Simulation summary

PBEsol ΔSCF on r2SCAN+rVV10 geometries run on (-111)-oriented monoclinic ZrO2 after surface hydroxylation (4.5 × 10¹⁴ OH/cm² in bridging sites), surface Zr atom (bonded to 6 O, and to Cl of the adsorbate; 1.2 Å below the adsorbate-free surface's top heavy atom) beside the adsorbed product of the step O-H* + TaCl5 → O-TaCl4* + HCl, adsorbed at a surface density of 0.75 × 10¹⁴ per cm² (remark: its lab check passed, but had no case like this; the product may have lower forms; less sure for a transition metal in a compound) finished: Zr 3d5/2 relative binding energy (substrate line set to zero) = 0.27 eV
r2SCAN ΔSCF on r2SCAN+rVV10 geometries run on clean (111) surface of copper, Zr atom (bonded to 4 N, and to Cu of the surface) of intact adsorbed Zr(NMe2)4, adsorbed at a surface density of 0.67 × 10¹⁴ per cm² (remark: not checked against measurements; less sure for a transition metal in a compound) finished: core-level Zr 3d5/2 binding-energy shift (relative to Zr bonded to 4 N in gaseous Zr(NMe2)4, after adding the adsorbate-free surface's work function) = 0.03 eV, initial-state part of the Zr 3d5/2 shift (relative to Zr bonded to 4 N in gaseous Zr(NMe2)4, after adding the adsorbate-free surface's work function) = 2.01 eV, final-state (screening) part of the Zr 3d5/2 shift (relative to Zr bonded to 4 N in gaseous Zr(NMe2)4, after adding the adsorbate-free surface's work function) = -1.98 eV
r2SCAN ΔSCF on r2SCAN+rVV10 geometries run on (10-10) surface of β-Si3N4 with NH2 and NH coverages of 4.5 and 4.5 nm⁻², Zr atom (bonded to 4 Cl, and to 2 N of the surface) of intact adsorbed ZrCl4, adsorbed at a surface density of 0.76 × 10¹⁴ per cm² (remark: not checked against measurements; less sure for a transition metal in a compound) finished: Zr 3d5/2 XPS peak shift in binding energy, referenced to Zr with 4 bonded Cl neighbours in ZrCl4 vapour = -3.11 eV, initial-state Zr 3d5/2 chemical shift referenced to Zr bonded to 4 Cl atoms in the free ZrCl4 molecule = -1.86 eV, final-state effect on the Zr 3d5/2 core-electron binding energy shift from Zr bonded to 4 Cl in gaseous ZrCl4 = -1.25 eV
PBEsol ΔSCF on r2SCAN+rVV10 geometries run on non-crystalline Ta2O5 carrying 4.7 OH per nm² of surface, Zr atom (in C6H18N3Zr; bonded to 3 N, and to 2 O of the surface) of the adsorbed product of the step O-H* + Zr(NMe2)4 → O-Zr(NMe2)3* + HNMe2, adsorbed at a surface density of 0.79 × 10¹⁴ per cm² (remark: not checked against measurements; one small patch, and a learned potential made the glass; the surface is metastable, as it has a lower form; the product may have lower forms; less sure for a transition metal in a compound) finished: core-level Zr 3d5/2 binding-energy shift relative to Zr bonded to 4 N in gaseous Zr(NMe2)4 = 0.08 eV
RPBE ΔSCF on r2SCAN+rVV10 geometries run on bare, unpassivated (100) TiN, Zr atom (in Cl3Zr; bonded to 3 Cl, and to N of the surface) of the adsorbed product of the step ZrCl4 → ZrCl3* + Cl*, adsorbed at a surface density of 0.86 × 10¹⁴ per cm² (remark: not checked against measurements; the product may have lower forms; less sure for a transition metal in a compound) finished: work-function-corrected Zr 3d5/2 binding energy shift vs. Zr with 4 bonded Cl neighbours in ZrCl4 vapour (Φ of the adsorbate-free surface added) = -6.16 eV
r2SCAN ΔSCF on r2SCAN+rVV10 geometries run on bare, unpassivated (10-10) AlN, Zr atom (in C9H17N2Zr; bonded to 2 N and 5 C, and to 2 N and Al of the surface) of reacted ZrCp(NMe2)3 (split into C9H17N2Zr (on Al and N) and C2H6N (on Al)), adsorbed at a surface density of 0.59 × 10¹⁴ per cm² (remark: not checked against measurements; other products may be lower; less sure, as electrons probably drifted into a level that the hole pulls down; less sure for a transition metal in a compound) finished: ΔEB Zr 3d5/2 relative to ZrCp(NMe2)3 in the gas phase, Zr with 3 N and 5 C neighbours = 1.27 eV, final-state (screening) part of the Zr 3d5/2 shift (relative to Zr bonded to 3 N and 5 C in gaseous ZrCp(NMe2)3) = -1.35 eV